Computed values

Compound & Symmetry & Case & experiment & Functional & Remark & Calculated electronic band gap [eV] \\
\hline
Ge$_3$Si$_4$C$_3$ & Cm & P = 12 GPa & - & GFN1-xTB (tight binding) & doubtful: it relaxed to a cell whose proportions differ from the given one's by over 8% & 0.0 \\
half-Heusler HoNiBi & - & - & - & LDA+U & - & 0.0 \\
Rh$_5$Al$_3$ & Cmmm & biaxial ε$_∥$ = -0.5%, (001) plane & - & SCAN+rVV10 & - & 0.0 \\
TiRuNi$_3$In$_3$ & Amm2 & - & - & HSE06 & - & 0.0 \\
MnSe & P-3m1 & -1% biaxial strain in the (0001) plane & unstrained MnSe (NaCl type, Fm-3m): band gap = 2.5 eV & rev-vdW-DF2 & - & 0.3 \\
NbNiMo$_4$ & Cmmm & at the lattice parameters of NbWMo$_4$ & - & HSE06 & - & 0.0 \\
Mo$_2$SnS$_6$ & P3m1 & - & - & LDA & - & 0.0 \\
Mg2SnSiN4 & Ama2 & - & - & DD-PBE0 & - & 2.3 \\
Ti$_2$Rh & I4/mmm & P = 7.5 GPa & Ti2Rh (phase not stated) at ambient pressure: band gap = 0 eV (a metal, no gap) & HSE06 & - & 0.0 \\
Ru$_3$Cu$_7$ & Cm & - & - & PBEsol & - & 0.0 \\
D022 VAl$_3$ & - & biaxial ε$_∥$ = +1%, (110) plane & - & HSEsol & - & 0.0 \\
ordered Ta$_{0.25}$Nb$_{0.75}$S$_2$ & Imm2 & P = 3 GPa & - & GFN1-xTB (tight binding) & - & 0.0 \\
WNi$_5$Al$_4$ & P4/mmm & - & - & r2SCAN & - & 0.0 \\
SnCdTe2 & R3m & - & - & HSE03 & - & 1.0 \\
pyrite-type PdSe$_2$ & - & P = 2 GPa & PdSe2 (Pbca) at ambient pressure: band gap = 0.4 eV (thermal gap) & HSE06 & - & 0.0 \\
B2 RhIn & - & ε$_{biax}$ = +3% in the (001) plane, all other strains zero & - & HSE06 & - & 0.0 \\